First-principles data

SrLaAu3(001) slab (Cmcm, #63), 6.9 Å thick / WC (remark: doubtful: it includes the strain energy of another functional's geometry) / γ_surf 1.2 J/m²
Mg2Cd3S3Se2(11-20) slab (R3m, #160), 6.2 Å thick / r²SCAN / γ_surf 0.5 J/m²
PtAg2Cu4(11-20) slab (R3m, #160), 6.8 Å thick / N12 (remark: doubtful: it includes the strain energy of another functional's geometry) / γ_surf 1.4 J/m²
AuSb(100) slab (Pnma, #62), 12.3 Å thick / HSE (remark: doubtful: it includes the strain energy of another functional's geometry) / γ_surf 0.6 J/m²
Sn2Ge3SeTe4(100) slab (Imm2, #44), 8.4 Å thick / TM (remark: doubtful: it includes the strain energy of another functional's geometry) / γ_surf 0.3 J/m²
MnFe2Ni2 (P4/mmm), (110) surface, 6.9 Å film / GGA-PBEsol (remark: doubtful) / γ_surf 2.9 J/m²
Zr2TiCu (P4/mmm), (110) surface, 4.3 Å film / r²SCAN / γ_surf 1.6 J/m²
Mg4ScZn5 (P4/mmm), (110) surface, 9.2 Å film / AM05 (remark: doubtful: it includes the strain energy of another functional's geometry) / γ_surf 1.1 J/m²
LaAuGaAl2 (Imm2), (100) surface, 4.3 Å film / HSE (remark: doubtful: it includes the strain energy of another functional's geometry) / γ_surf 1.2 J/m²
Co5Ga6(001) slab (Immm, #71), 12.0 Å thick / SOGGA (remark: doubtful: it includes the strain energy of another functional's geometry) / γ_surf 1.8 J/m²
InBiO2 (P63/mmc), (10-10) surface, 5.8 Å film / HISS (remark: doubtful: it includes the strain energy of another functional's geometry) / γ_surf 0.6 J/m²
TiPd7Cu4 (P-3m1), (10-10) surface, 7.4 Å film / HSE (remark: doubtful: it includes the strain energy of another functional's geometry) / γ_surf 1.5 J/m²
Co2NiAg(110) slab (P4mm, #99), 3.7 Å thick / AM05 (remark: doubtful: it includes the strain energy of another functional's geometry) / γ_surf 2.3 J/m²
RbK5P2(11-20) slab (P3m1, #156), 8.5 Å thick / r2SCAN+D3(BJ)-ATM / γ_surf 0.3 J/m²
Pu2Rh2In(100) slab (P4/mbm, #127), 3.7 Å thick / LDA (remark: doubtful: it includes the strain energy of another functional's geometry) / γ_surf 1.6 J/m²
CrIr2(001) slab (Cmcm, #63), 8.5 Å thick / r2SCAN+rVV10 / γ_surf 3.2 J/m²
Au2In(101) slab (I4/mcm, #140), 6.8 Å thick / PET-OMat-S (machine-learned potential) / γ_surf 0.5 J/m²
lanthanum niobate(101) slab (I41/a, #88), 4.9 Å thick / GGA-PBEsol / γ_surf 0.9 J/m²
SnPtO4 (Cmmm), (010) surface, 9.9 Å film / r2SCAN+D3(BJ)-ATM / γ_surf 1.5 J/m²
potassium hydrosulfide(11-20) slab (R3m, #160), 12.3 Å thick / LDA (remark: doubtful: it includes the strain energy of another functional's geometry) / γ_surf 0.3 J/m²
ZrTi2GeO8(100) slab (Cmm2, #35), 9.7 Å thick / r2SCAN+rVV10 / γ_surf 1.2 J/m²
SrRuFeO6(11-20) slab (P312, #149), 10.1 Å thick / r2SCAN+rVV10 / γ_surf 0.9 J/m²
Ca5PdAg4(101) slab (P4/mmm, #123), 3.5 Å thick / HSE (remark: doubtful: it includes the strain energy of another functional's geometry) / γ_surf 0.8 J/m²
MnFe3Ni(11-20) slab (R3m, #160), 4.8 Å thick / HSE12s (remark: doubtful: it includes the strain energy of another functional's geometry) / γ_surf 0.3 J/m²
BaYPd2Ga2 (P-3m1), (11-20) surface, 9.0 Å film / r2SCAN+SOC (remark: doubtful: it includes the strain energy of another functional's geometry) / γ_surf 1.0 J/m²
RbCrSe2(11-20) slab (P-3m1, #164), 5.7 Å thick / mBEEF (remark: doubtful: it includes the strain energy of another functional's geometry) / γ_surf 0.5 J/m²
Cu2CdIn2Se5 (Cm), (010) surface, 6.2 Å film / HSE (remark: doubtful: it includes the strain energy of another functional's geometry) / γ_surf 0.5 J/m²
SrNi2Ge2(101) slab (I4/mmm, #139), 7.6 Å thick / PET-OMat-S (machine-learned potential) / γ_surf 0.9 J/m²
Ag2CdSiS4(100) slab (I-42m, #121), 13.8 Å thick / r²SCAN / γ_surf 0.7 J/m²
MgPd2As (Pnma), (001) surface, 11.2 Å film / r²SCAN / γ_surf 1.0 J/m²
ZrNb2CN2(10-10) slab (P-3m1, #164), 8.2 Å thick / r2SCAN+SOC (remark: doubtful: it includes the strain energy of another functional's geometry) / γ_surf 2.4 J/m²
TiNb2Mn3(110) slab (P4/mmm, #123), 4.2 Å thick / r²SCAN (remark: doubtful: it includes the strain energy of another functional's geometry) / γ_surf 2.2 J/m²